Simulation summary

Calculations on LuSF in R-3m (shear strain of +1.12% between the [0001] and [11-20] directions) with r2SCAN+D3(BJ)-ATM (remark: doubtful) yield an electron band mass of 0.54 m_0.

With r2SCAN+rVV10, we obtain for ZnMn2TiO6 in R3 (+0.75% (0001) biaxial strain) (remark: doubtful) an electron band mass of 2.26 m_0.

With HSE06+D3, we obtain for C10H4F2O2Te in Pnma (remark: doubtful) an electron band mass of 2.60 m_0.

With r2SCAN+rVV10, we obtain for C5H8F4N2O in C2/c (-0.75% (001) biaxial strain) (remark: doubtful) an electron band mass of 2.87 m_0.

With r2SCAN+D3(BJ), we obtain for C8H5ClN4 in P-1 an electron band mass of 2.18 m_0.

With DFT-PBEsol, we obtain for copper metavanadate in P-1 (remark: doubtful) an electron band mass of 3.07 m_0.

With DFT-HSE06, we obtain for BaSr2Bi2O6 in I4/mmm an electron band mass of 0.56 m_0.

With vdW-DF-C09, we obtain for SnSbF5 in P1 (remark: doubtful) an electron band mass of 1.47 m_0.

With rSCAN, we obtain for Ba2GeS3 in C2/c an electron band mass of 0.62 m_0.

Calculations on SrPtF6 in Fm-3m ((001)-plane biaxial strain: +4.5%, cell clamped out of plane) with DFT (LDA) (remark: doubtful) yield an electron band mass of 1.55 m_0.

With DFT-r2SCAN, we obtain for Cs2Cu2HfSe4 in P1 an electron band mass of 1.34 m_0.

Calculations on Sr2ZrO2S2 in I4/mmm with DFT (LDA) (remark: doubtful) yield an electron band mass of 0.62 m_0.

With DFT-PBEsol, we obtain for AgGaClBr3 in P1 an electron band mass of 0.40 m_0.

Calculations on Cu4In2Al2S6TeSe in P1 (at 1.5 GPa) with DFT-r2SCAN yield an electron band mass of 0.18 m_0.

With DFT-HSE06, we obtain for GeAt2 in P63mc an electron band mass of 0.19 m_0.

With DFT-PBEsol, we obtain for Na2Pt4SeS5 in Cm an electron band mass of 0.38 m_0.

With rVV10, we obtain for bcc Ar in Im-3m an electron band mass of 0.54 m_0. In the lab, Ar (solid, Fm-3m) shows an electron mass of 0.45 m_e (from Wannier series of CH3I impurity, impurity exciton spectra).

With MVS, we obtain for RbAu2PSe4 in I222 ((001)-plane biaxial strain: +2.25%, cell clamped out of plane) an electron band mass of 0.93 m_0.

With HSE06+D3, we obtain for C2H8Cl2N4Te2Zn in P-1 (remark: doubtful) an electron band mass of 2.38 m_0.

Calculations on C7H3ClN2O2 in P-1 with HSE06+D3(BJ) (remark: doubtful) yield an electron band mass of 8.68 m_0.

Calculations on ZnAlNO in Pmc21 with DFT (LDA) yield an electron band mass of 0.26 m_0.

Calculations on ordered GaTe0.25Se0.75 in Cm with r2SCAN+D3(BJ) yield an electron band mass of 0.18 m_0.

Calculations on NaGaGeO4 in I-4 with DFT-HSE06 yield an electron band mass of 0.41 m_0.

Calculations on GeSb4S7 in P-3m1 (+0.75% (0001) biaxial strain) with r2SCAN+rVV10 yield an electron band mass of 0.23 m_0.

With r2SCAN+D3(BJ), we obtain for In2Ga4SeS5 in Cm (shear strain of +5.4% between the [010] and [100] directions) an electron band mass of 0.20 m_0.

Calculations on C18H14O2S2 in P-1 (at 4 GPa) with HSE06+D3(BJ) yield an electron band mass of 0.88 m_0.

With DFT-PBEsol, we obtain for CsPF4 in C2 an electron band mass of 1.40 m_0.

With EV93, we obtain for MgBe4SSe4 in R3m (+2% (10-10) biaxial strain) an electron band mass of 0.44 m_0.

Calculations on Cs4RbAgO2Se in P4/mmm with SOGGA11 yield an electron band mass of 0.79 m_0.

Calculations on BeCdHgSe3 in P3m1 (-1% (0001) biaxial strain) with DFT-r2SCAN yield an electron band mass of 0.09 m_0.

Calculations on RaAs2O6 in P-31m ([1-100] axis strained uniaxially by +0.8%) with SOGGA yield an electron band mass of 0.40 m_0.

With DFT-PBEsol, we obtain for MgGaSiN3 in Cc ((001)-plane biaxial strain: +2%, cell clamped out of plane) an electron band mass of 0.29 m_0.